N on O's site in amorphous InGaZnO4, at an O site originally bonded to In at 2.06 Å, Zn at 2.16 Å, In at 2.21 Å, In at 2.24 Å by DD-PBE0 (remark: a learned potential made the glass; not checked against measurements, and a related check on crystals missed; one site in one model; includes a lasting rearrangement of the glass) -> (+/-) thermodynamic transition level below the conduction band edge 1.74 eV, (+/-) thermodynamic transition level above the valence band edge 1.78 eV